First-principles data

NbN (Fm3̄m) ((111)[1̄1̄2] shear loading, all other σij = 0) was studied in r2SCAN (remark: in r2SCAN the structure is unstable, or nearly so, even before it's strained), where its normal strain εn across the shear plane at γ = 1.4% equals 0.0 %, its normal strain εn across the shear plane at γ = 3.5% equals 0.2 %, its normal strain εn across the shear plane at γ = 7% equals 0.8 %, its normal strain εn across the shear plane at γ = 10.5% equals 1.7 %, its normal strain εn across the shear plane at γ = 14% equals 3.5 % and its normal strain εn across the shear plane at γ = 17.5% equals 6.2 %.